Calculated properties

r2SCAN meta-GGA predicts that the (110) face of niobium carbide (F-43m, #216) (6.8 Å film) (remark: doubtful: it includes the strain energy of another functional's geometry) has a surface energy σ of 2.1 J/m^2. In the lab, NbC (Fm-3m) shows a mean surface energy of 2.35 J/m². r2SCAN meta-GGA predicts that the (0001) surface of W4Mo (R-3m) (9.1 Å film) has a surface energy σ of 3.8 J/m^2. PBE+D3(BJ) gives the (001) surface of Hg2P3Cl (C2/c) (15.0 Å film) (remark: doubtful: it includes the strain energy of another functional's geometry) a surface energy σ of 0.8 J/m^2. vdW-DF-cx predicts that the (001) surface of FeCo4 (Immm) (12.6 Å film) (remark: doubtful: it includes the strain energy of another functional's geometry) has a surface energy σ of 3.2 J/m^2. DFT (PBE) gives the (11-20) face of GeSiCSn (R3m, #160) (7.5 Å film) (remark: doubtful: it includes the strain energy of another functional's geometry) a surface energy σ of 1.1 J/m^2. DFT (PBE) predicts that the (110) face of γ-copper(I) chloride (5.6 Å film) has a surface energy σ of 0.0 J/m^2. DFT (PBE) predicts that the (110) face of Hf2CN (P4/mmm, #123) (4.6 Å film) has a surface energy σ of 1.7 J/m^2. LDA (VWN) gives the (010) face of InAlSc4N6 (Cmmm, #65) (13.4 Å film) (remark: doubtful: it includes the strain energy of another functional's geometry) a surface energy σ of 1.3 J/m^2. vdW-DF2 predicts that the (010) surface of Ta2O5 (Cmmm) (6.6 Å film) has a surface energy σ of 0.7 J/m^2. EAM (force field) predicts that the (110) face of ruthenium (Fm-3m, #225) (8.0 Å film) has a surface energy σ of 2.9 J/m^2. optB86b-vdW predicts that the (100) face of CoFeBaAs2 (I-4m2, #119) (5.9 Å film) (remark: doubtful: it includes the strain energy of another functional's geometry) has a surface energy σ of 1.4 J/m^2. EAM (force field) gives the (10-10) face of PbMg5 (P-62m, #189) (9.6 Å film) a surface energy σ of 0.5 J/m^2. DFT (PBEsol) predicts that the (10-11) face of IrPd (R-3m, #166) (4.7 Å film) has a surface energy σ of 2.3 J/m^2. CHGNet 0.3.0 (machine-learned potential) predicts that the (10-10) face of NiAs-type nickel(II) telluride (3.4 Å film) has a surface energy σ of 0.5 J/m^2. DFT (PBEsol) predicts that the (100) face of GaMnGe (P4/nmm, #129) (5.9 Å film) (remark: doubtful: it includes the strain energy of another functional's geometry) has a surface energy σ of 1.5 J/m^2. SCC-DFTB (tight binding) predicts that the (111) face of silver (4.8 Å film) has a surface energy σ of 1.0 J/m^2. Experimentally, Ag (Fm-3m) has a mean surface energy of 1.14 J/m².